Calculated properties

HBr adsorbed on hydroxylated monoclinic ZrO2(-111), with 4.5 bridging OH per nm² (coverage 0.75 per nm², reacted: split into Br (on Zr) and H (on O), 1 Br-H bond opened) was studied in RPBE-D3//r2SCAN+rVV10 (remark: not checked against measurements; other products may be lower), where its reactive adsorption energy from the gas (negative if exothermic) equals -1.75 eV.
Within r2SCAN+rVV10, WF6 on the clean Ti-terminated TiN(111) surface (coverage 1.08 per nm², reacted: split into WF4 (on Ti) and 2 × F (on Ti), 2 W-F bonds opened) (remark: this method missed its lab check; the slab's magnetism is unchecked; the slab's magnetism is probably much exaggerated; other products may be lower) is found to have a reactive adsorption energy from the gas (negative if exothermic) of -7.34 eV.
Within HSE06-D3//r2SCAN+rVV10, HCOOH on Si(100)-(2×1) bearing an OH–H pair on every dimer in the same-side (non-alternating) arrangement along the row (coverage 0.85 per nm², reacted: 1 of its O on 1 Si, its C on 1 Si, inserted into a surface bond, and in the surface 1 Si-Si bond opened) (remark: not checked against measurements; other products may be lower) is found to have a reactive adsorption energy from the gas (negative if exothermic) of -0.94 eV.
HF on unpassivated, bare Nb(110) (coverage 0.81 per nm², reacted: split into F (on Nb) and H (on Nb), 1 F-H bond opened) was studied in RPBE (remark: the same calculation in r2SCAN+rVV10 missed its lab check; other products may be lower), where its reactive adsorption energy from the gas (negative if exothermic) equals -2.45 eV.
Within rev-vdW-DF2, (benzene)(1,3-cyclohexadiene)ruthenium adsorbed on Mo(110), with half a layer of O in threefold hollows (2×1) (coverage 0.89 per nm², reacted: split into RuC6H8 (on Mo and O) and C6H6 (unbound), 6 Ru-C bonds opened) (remark: not checked against measurements; other products may be lower) is found to have a reactive adsorption energy from the gas (negative if exothermic) of -2.02 eV.
Within HSE06-D3//r2SCAN+rVV10, HI adsorbed on bare α-Al2O3(0001) (coverage 0.73 per nm², reacted: split into I (on Al) and H (on O), 1 I-H bond opened) (remark: not checked against measurements; other products may be lower) is found to have a reactive adsorption energy from the gas (negative if exothermic) of -2.27 eV.
Within r2SCAN+rVV10, EtOH adsorbed on bare β-Si3N4(0001) (coverage 0.67 per nm², reacted: split into C2H5O (on Si) and H (on N), 1 O-H bond opened) (remark: not checked against measurements; the surface is metastable, as it has a lower form; other products may be lower) is found to have a reactive adsorption energy from the gas (negative if exothermic) of -4.03 eV.
Within rev-vdW-DF2//r2SCAN+rVV10, HCl on bare C-type (bixbyite) In2O3(111) (coverage 0.56 per nm², reacted: split into Cl (on In) and H (on O), 1 Cl-H bond opened) (remark: not checked against measurements; other products may be lower) is found to have a reactive adsorption energy from the gas (negative if exothermic) of -2.44 eV.
Within ωB97M-V//r2SCAN+rVV10, H2O2 on clean Si0.5Ge0.5(100)-p(2×2) with buckled dimers (coverage 0.82 per nm², reacted: split into OH (on Ge and Si) and OH (on Si), 1 O-O bond opened) (remark: the same calculation in r2SCAN+rVV10 missed its lab check; one random arrangement of the alloy; other products may be lower) is found to have a reactive adsorption energy from the gas (negative if exothermic) of -6.45 eV.
Within ωB97M-V//r2SCAN+rVV10, acetic acid adsorbed on amorphous SiO2 with 4.1 Si-CH3 per nm² (coverage 0.69 per nm², reacted: C3H7O2 (with CH3 from the surface, on Si)) (remark: not checked against measurements; one small patch, and a learned potential made the glass; other products may be lower) is found to have a reactive adsorption energy from the gas (negative if exothermic) of -1.17 eV.
SiMe3Cl adsorbed on bare monoclinic HfO2(-111) (coverage 0.76 per nm², reacted: split into SiC3H9 (on O) and Cl (on Hf), 1 Si-Cl bond opened) was studied in RPBE-D3//r2SCAN+rVV10 (remark: not checked against measurements; other products may be lower), where its reactive adsorption energy from the gas (negative if exothermic) equals -1.99 eV.
Within HSE06-D3//r2SCAN+rVV10, HCl on bare tetragonal rutile TiO2(110) (coverage 0.87 per nm², reacted: split into Cl (on Ti) and H (on O), 1 Cl-H bond opened) (remark: not checked against measurements; depends on the slab's thickness) is found to have a reactive adsorption energy from the gas (negative if exothermic) of -1.61 eV.
GaMe3 adsorbed on bare C54-TiSi2(001) (coverage 0.64 per nm², reacted: split into GaC2H6 (on Si and Ti) and CH3 (on Si and Ti), 1 Ga-C bond opened) was studied in optB88-vdW (remark: not checked against measurements; the thin slab distorts; the surface is metastable, as it has a lower form; other products may be lower), where its reactive adsorption energy from the gas (negative if exothermic) equals -2.16 eV.
HexSH adsorbed on bare W(110) (coverage 0.88 per nm², reacted: split into C6H13S (on W) and H (on W), 1 S-H bond opened) was studied in rev-vdW-DF2 (remark: the same calculation in r2SCAN+rVV10 missed its lab check; other products may be lower), where its reactive adsorption energy from the gas (negative if exothermic) equals -3.62 eV.
Within r2SCAN+rVV10, SiMe3Cl adsorbed on hydroxylated bixbyite Y2O3(111), with 3.1 bridging OH per nm² (coverage 0.52 per nm², reacted: split into SiC3H9 (on O) and Cl (on Y), 1 Si-Cl bond opened) (remark: not checked against measurements; other products may be lower) is found to have a reactive adsorption energy from the gas (negative if exothermic) of -3.09 eV.
Within r2SCAN+rVV10, HF on Ir(111) bearing a (2×2) quarter layer of O at fcc sites (coverage 0.98 per nm², reacted: split into F (on Ir) and H (on O), 1 F-H bond opened) (remark: not checked against measurements; other products may be lower) is found to have a reactive adsorption energy from the gas (negative if exothermic) of -0.53 eV.
SiH3Cl adsorbed on Ru(0001), with a quarter layer of O in hcp hollows (2×2) (coverage 0.99 per nm², reacted: split into SiHCl (on O and Ru) and 2 × H (on Ru), 2 Si-H bonds opened) was studied in vdW-DF2 (remark: not checked against measurements; other products may be lower), where its reactive adsorption energy from the gas (negative if exothermic) equals -1.24 eV.
SnCl4 adsorbate on a bare germanium (100) substrate, p(2×2) buckled-dimer surface (coverage 0.78 per nm², reacted: split into SnCl3 (on Ge) and Cl (on Ge), 1 Sn-Cl bond opened) was studied in RPBE-D3//r2SCAN+rVV10 (remark: the same calculation in r2SCAN+rVV10 missed its lab check; other products may be lower), where its reactive adsorption energy from the gas (negative if exothermic) equals -2.65 eV.